{"formula": "spiroffite (Mn2Te3O8)", "xc": "r²SCAN+U", "shear modulus [GPa]": 25, "Young's modulus [GPa]": 62}
{"formula": "O25 P1 Ta9", "sg": "I-4, no. 82", "xc": "r2SCAN", "shear modulus [GPa]": 89, "Young's modulus [GPa]": 231}
{"formula": "Ca2 Pt3 Sn5", "sg": "Cmc2_1, no. 36", "xc": "r2SCAN", "shear modulus [GPa]": 42, "Young's modulus [GPa]": 109}
{"formula": "Al2 Mn1 Rh1", "sg": "P4/mmm, no. 123", "xc": "r2SCAN", "shear modulus [GPa]": 95, "Young's modulus [GPa]": 229}
{"formula": "Fe3 Mn1", "sg": "Pm-3m, no. 221", "xc": "r2SCAN", "shear modulus [GPa]": 86, "Young's modulus [GPa]": 219}
{"formula": "TeSe", "sg": "P1", "xc": "r²SCAN+rVV10", "shear modulus [GPa]": 14, "Young's modulus [GPa]": 35}
{"formula": "half-Heusler MnNiSb", "xc": "r2SCAN", "shear modulus [GPa]": 57, "Young's modulus [GPa]": 145}
{"formula": "HfGeVO6", "sg": "P2/c", "xc": "r²SCAN+U", "shear modulus [GPa]": 114, "Young's modulus [GPa]": 294}
{"formula": "Ir2 La1 Mg5", "sg": "Immm, no. 71", "xc": "r2SCAN", "shear modulus [GPa]": 33, "Young's modulus [GPa]": 85}
{"formula": "BaSi2-type SrGe2", "xc": "r²SCAN+rVV10", "shear modulus [GPa]": 24, "Young's modulus [GPa]": 60}
{"formula": "O4 Sr2 Th1", "sg": "Pbam, no. 55", "xc": "r2SCAN", "shear modulus [GPa]": 50, "Young's modulus [GPa]": 128}
{"formula": "Ag1 Cd1 F3", "sg": "Pnma, no. 62", "xc": "r²SCAN+rVV10", "shear modulus [GPa]": 15, "Young's modulus [GPa]": 43}
{"formula": "C1 In1 Nd3", "sg": "Pm-3m, no. 221", "xc": "r²SCAN+rVV10", "shear modulus [GPa]": 51, "Young's modulus [GPa]": 122}
{"formula": "cubic CdO2", "sg": "Pa-3, no. 205", "xc": "r2SCAN", "shear modulus [GPa]": 39, "Young's modulus [GPa]": 107}
{"formula": "S3 Sc2", "sg": "Fddd, no. 70", "xc": "r²SCAN+rVV10", "shear modulus [GPa]": 43, "Young's modulus [GPa]": 106}
{"formula": "Ge2 S1 Se1", "sg": "P2_1/m, no. 11", "xc": "r2SCAN", "shear modulus [GPa]": 14, "Young's modulus [GPa]": 35}
{"formula": "Ac1 Al1 O3", "sg": "Pm-3m, no. 221", "xc": "r2SCAN", "shear modulus [GPa]": 135, "Young's modulus [GPa]": 331}
{"formula": "Ge1 In4 S4", "sg": "Pa-3, no. 205", "xc": "r2SCAN", "shear modulus [GPa]": 19, "Young's modulus [GPa]": 49}
{"formula": "O1 Sn2 Zr6", "sg": "P4/mnc, no. 128", "xc": "PBEsol", "shear modulus [GPa]": 25, "Young's modulus [GPa]": 71}
{"formula": "Ca1 Fe1 O3", "sg": "Pnma, no. 62", "xc": "r2SCAN", "shear modulus [GPa]": 87, "Young's modulus [GPa]": 221}
{"formula": "Mg1 P4", "sg": "P2_1/c, no. 14", "xc": "r²SCAN+rVV10", "shear modulus [GPa]": 42, "Young's modulus [GPa]": 105}
{"formula": "Sb2 Sr1 Zn1", "sg": "Pnma, no. 62", "xc": "r2SCAN", "shear modulus [GPa]": 24, "Young's modulus [GPa]": 61}
{"formula": "As1 Ni1 O4 Tl1", "sg": "R-3, no. 148", "xc": "r2SCAN", "shear modulus [GPa]": 16, "Young's modulus [GPa]": 43}
{"formula": "Cl3 Nd1 Y1", "sg": "C2/m, no. 12", "xc": "r²SCAN+rVV10", "shear modulus [GPa]": 20, "Young's modulus [GPa]": 49}